{"compound": "RbCr3F9", "space_group": "P6/mmm, no. 191", "method": "r2SCAN+U", "states at the Fermi level [per eV per atom]": 0.10}